DFT results

PBEsol predicts that ordered Sc0.5Al0.5N (space group Pmc2_1, orthorhombic) has an electron effective mass of 0.63 m₀.

r2SCAN gives TaAuCoCd (space group I-4m2, tetragonal) a net magnetic moment μ of 0.33 μB/atom.

GW (G0W0@HSE06) gives Cd4MgHgSe4Te2 (space group Pmm2, orthorhombic) (1 + 1 superlattice) a calculated Eg of 1.26 eV.

SCAN gives YbNiPtAs2 (space group Cmme) (1 + 1 superlattice) (remark: doubtful) a mean density of states in a window of roughly ±0.4 eV centred on EF of 0.446 states/eV per atom.

PBEsol gives Fe3Co3Pt2 (space group Pmm2) (1 + 1 superlattice) a net magnetic moment μ of 1.66 μB/atom.

PBEsol predicts that ordered Ni2Ge0.5Si0.5 (space group P4/mmm, tetragonal) has a cell volume per atom of 12.6 Å3/atom.

PET-MAD-S 1.6 (machine-learned potential) predicts that PtAg5 (space group P4/mmm, tetragonal) has a cell volume per atom of 17.0 Å3/atom.

PBEsol predicts that LiCoIrSi (space group R-3m, rhombohedral) (2 + 2 superlattice) has a mean density of states in a window of roughly ±0.4 eV centred on EF of 0.557 states/eV per atom, a shear modulus (VRH average) of 124.4 GPa, an isotropic Young's modulus in the Voigt–Reuss–Hill (VRH) scheme of 313.3 GPa, a Poisson's ratio (Hill) of 0.259, a polycrystalline longitudinal sound velocity of 5.947 km/s and a shear sound speed (polycrystalline) of 3.390 km/s.

HSE12s predicts that PtIn2 (space group Fm-3m, cubic) has a Poisson's ratio (Hill) of 0.359, a polycrystalline longitudinal sound velocity of 3.746 km/s, a shear sound speed (polycrystalline) of 1.755 km/s and a Debye temperature from elastic wave velocities of 210.5 K.

PET-OMAD-S (machine-learned potential) gives La2Pt2CuAuZn4 (space group P-4m2, tetragonal) (1 + 1 superlattice) (remark: doubtful: it relaxed to a cell whose proportions differ from the given one's by over 8%) a shear modulus (VRH average) of 14.93 GPa, an isotropic Young's modulus in the Voigt–Reuss–Hill (VRH) scheme of 42.54 GPa, a highest Gamma-point phonon wavenumber of the calculated cell of 203.0 cm-1, a Poisson's ratio (Hill) of 0.425, a polycrystalline longitudinal sound velocity of 3.296 km/s and a shear sound speed (polycrystalline) of 1.193 km/s.

vdW-DF2 predicts that ZrSnS2Se2 (space group Cm, monoclinic) (remark: doubtful: it includes the strain energy of another functional's geometry) has a formation energy of -0.85 eV atom⁻¹.

rev-vdW-DF2 predicts that a sheet of InGaSSe2 (two layers, turned 180°, Se over In) (remark: doubtful: the k-mesh, or the interpolation on it, may be too coarse) has a work function Φ of 4.35 eV.

HSE06 predicts that CoNiSi2 (space group P2_1/m, monoclinic) (2 + 2 superlattice) has a calculated Eg of 0.00 eV.

PBEsol predicts that HfBi2 (space group P4/nmm, tetragonal) has a cell volume per atom of 26.3 Å3/atom.

r2SCAN predicts that Nb5Pd (space group P4/mmm, tetragonal) has a n(193 nm) of 0.895 and an optical extinction coefficient at a wavelength of 193 nm of 2.890.

SOGGA gives FeNiZn4Cd2 (space group P4/mmm, tetragonal) a mean density of states in a window of roughly ±0.4 eV centred on EF of 0.504 states/eV per atom, a spin polarization ratio near the Fermi energy of -31.53 % and a highest spin magnetic moment among all atomic sites of 2.257 μB.